Calculated properties

Within r²SCAN molecular dynamics, one impact of a neutral 50 eV Ar atom on uncovered Ru(0001) substrate (incident along the normal, on a line that passes 0.77 Å from Ru at the top and 1.30 Å from Ru 2.0 Å below the top, slab at 0 K) (remark: one trajectory, not a mean) is found to have a kinetic energy of the reflected Ar of 16.86 eV, a share of its energy that the reflected Ar keeps of 33.7 %, an exit angle of the reflected Ar (from the normal) of 33 degrees and a scattering angle of the reflected Ar (from its incident direction) of 147 degrees.